Computed values

r2SCAN meta-GGA predicts that the substitutional W-Cl pair (both on Cu sites) in Cu [Fm$\bar{3}$m] (108-site supercell, 3.96 Å apart, on lattice sites 3.57 Å apart, sharing no host neighbours) has a relaxation volume change ΔV$_{rel}$ on pairing of 0.7 Å³, a max. displacement of a matrix atom of 0.12 Å, a q$_{Bader}$(W) of 0.54 e, a nearest W–Cu separation of 2.56 Å, an offset Δr(W) from the lattice site of 0.03 Å and a q$_{Bader}$(Cl) of -0.60 e.